Computed values

DD-RSH-CAM predicts that niobium incorporated on the lead sublattice in tetragonal PbTiO<sub>3</sub> has a distance between Nb and its nearest neighbor O in the +3 charge state of 1.99 angstrom, a Nb off-site displacement, q = +3 of 0.34 angstrom, a distance between Nb and its nearest neighbor O in the +2 charge state of 2.09 angstrom, a Nb off-site displacement, q = +2 of 0.29 angstrom, a distance between Nb and its nearest neighbor O in the +1 charge state of 2.11 angstrom and a Nb off-site displacement, q = +1 of 0.28 angstrom.
r²SCAN gives niobium incorporated on the lanthanum sublattice in rhombohedral LaAlO<sub>3</sub> a distance between Nb and its nearest neighbor O in the +2 charge state of 2.02 angstrom, a Nb off-site displacement, q = +2 of 0.54 angstrom, a distance between Nb and its nearest neighbor O in the +1 charge state of 2.09 angstrom, a Nb off-site displacement, q = +1 of 0.77 angstrom, a distance between Nb and its nearest neighbor O in the 0 charge state of 2.11 angstrom and a Nb off-site displacement, q = 0 of 0.75 angstrom.
DD-RSH-CAM gives niobium incorporated on the beryllium sublattice in wurtzite BeO in P6<sub>3</sub>mc, hexagonal a distance between Nb and its nearest neighbor O in the 0 charge state of 2.03 angstrom, a Nb off-site displacement, q = 0 of 0.25 angstrom, a distance between Nb and its nearest neighbor O in the -1 charge state of 2.03 angstrom, a Nb off-site displacement, q = -1 of 0.45 angstrom, a distance between Nb and its nearest neighbor O in the -2 charge state of 2.01 angstrom and a Nb off-site displacement, q = -2 of 0.62 angstrom.
r²SCAN gives niobium incorporated on the germanium sublattice in α-quartz GeO<sub>2</sub> a distance between Nb and its nearest neighbor O in the +1 charge state of 1.85 angstrom, a Nb off-site displacement, q = +1 of 0.06 angstrom, a distance between Nb and its nearest neighbor O in the 0 charge state of 1.92 angstrom, a Nb off-site displacement, q = 0 of 0.05 angstrom, a distance between Nb and its nearest neighbor O in the -1 charge state of 1.88 angstrom and a Nb off-site displacement, q = -1 of 0.13 angstrom.